First-principles data

Q: What does PET-OMat-S (machine-learned potential) give for a neutral Ga-on-Au antisite (Ga_Au) in Ca3Au2Ga7 (C2/m, monoclinic) (36-atom supercell, elemental reference states)?
A: The defect formation enthalpy ΔHf is 0.7 eV.

Task: estimate the r2SCAN result for a neutral Ga-on-P antisite (Ga_P) in GaAlNP (Pmn21, orthorhombic) (32-atom supercell, elemental reference states) (remark: doubtful: it includes the strain energy of another functional's geometry).
Answer: defect formation enthalpy ΔHf 2.6 eV